First-principles data

Calculations on a vacant Zn site near the interface of an amorphous HfO2 overlayer on amorphous InGaZn4O7 (z = 2.2 Å into amorphous InGaZn4O7, with z = 0 at interface 1) with HSE06 (remark: one site in one model; the defect moves or rebonds away from this site; includes a wider rearrangement of the stack; a lower state of another sort isn't counted; this method missed its lab check) yield a transition level above valence band of amorphous InGaZn4O7 (+2/+1) of 1.31 eV and a transition level above valence band of amorphous InGaZn4O7 (+1/-2) of 1.35 eV.